SevenNet-l3i5 (machine-learned potential) run on Pt2NiGa intermetallic (space group I4/mmm) finished: compression modulus = 197 GPa
PET-OMAD-S (machine-learned potential) run on Y3PSbAs (space group Pmmn), superlattice with 2/2 periodicity finished: compression modulus = 74 GPa
MACE-MPA-0 (machine-learned potential) run on rock-salt InSe (space group Fm-3m) finished: compression modulus = 34 GPa [experimental value: bulk modulus = 51.2 GPa (rock-salt, high-pressure phase, extrapolated to zero pressure, powder XRD)]
MACE-MPA-0 (machine-learned potential) run on Pd3Pt3Cu4 (space group P2/c), 2 + 2 superlattice finished: compression modulus = 173 GPa
PET-MAD-S 1.6+D3(BJ) (machine-learned potential) run on Sr4CuAuBi2 (space group P4/mmm), 1 + 1 superlattice finished: compression modulus = 34 GPa
PET-MAD-S 1.6 (machine-learned potential) run on AgCu2Br4 (space group P-42m) finished: compression modulus = 21 GPa
SevenNet-0 (machine-learned potential) run on Ti2Fe2Ni2GaAl (space group P-4m2) finished: compression modulus = 183 GPa
DFT (r2SCAN) run on CuCo2Sn intermetallic (space group P4/mmm) (remark: doubtful: it relaxed to a cell whose proportions differ from the given one's by over 8%) finished: compression modulus = 141 GPa
DFT (PBEsol) run on Mo2C (space group P-3m1) finished: compression modulus = 289 GPa [experimental value: Mo2C (phase not stated): bulk modulus = 307 GPa]
PET-OMAD-S (machine-learned potential) run on MgAlGaSe4 (magnesium aluminum gallium selenide) (space group P222), superlattice with 1/1 periodicity finished: compression modulus = 40 GPa
PET-OMat-S (machine-learned potential) run on CeSnO4 (cerium tin oxide) (space group R-3m), superlattice with 1/1 periodicity finished: compression modulus = 169 GPa
MACE-MPA-0 (machine-learned potential) run on AlZnAuCuSc4 (space group P3m1), superlattice with 3/3 periodicity finished: compression modulus = 75 GPa
PET-OMat-S (machine-learned potential) run on Cu3Ni3Sn2 intermetallic (space group P-3m1), superlattice with 2/2 periodicity finished: compression modulus = 133 GPa
PET-OMAD-S (machine-learned potential) run on Al3SbTe2 (space group I4/mmm) finished: compression modulus = 63 GPa
DFT (PBEsol) run on AlB2-type NbB2 (space group P6/mmm) finished: compression modulus = 302 GPa
PET-MAD-S 1.6 (machine-learned potential) run on W2RhAg intermetallic (space group P4/mmm) finished: compression modulus = 229 GPa
PET-OMat-S (machine-learned potential) run on RhPt2Ga2 intermetallic (space group Cmmm) finished: compression modulus = 169 GPa
PET-OMat-S (machine-learned potential) run on TaCoNiAl (space group P3m1), 3 + 3 superlattice finished: compression modulus = 195 GPa
rigid-ion Morse (force field) run on BaLiCuO2 (barium lithium copper oxide) (space group Imma), superlattice with 1/1 periodicity (remark: doubtful: it relaxed to a cell whose proportions differ from the given one's by over 8%) finished: compression modulus = 51 GPa
PET-OMat-S (machine-learned potential) run on AgRhCo (space group Pmm2) finished: compression modulus = 122 GPa
SevenNet-l3i5 (machine-learned potential) run on LiSmTe2 (space group R-3m) finished: compression modulus = 33 GPa
MACE-MPA-0 (machine-learned potential) run on Zr2Ti2IrCu intermetallic (space group Pmm2), superlattice with 2/2 periodicity finished: compression modulus = 128 GPa
MACE-MPA-0 (machine-learned potential) run on RuBC (space group P2_1/m), superlattice with 2/2 periodicity finished: compression modulus = 218 GPa
PET-OMat-S (machine-learned potential) run on Y3CdN (yttrium cadmium nitride) (space group P4/mmm) finished: compression modulus = 66 GPa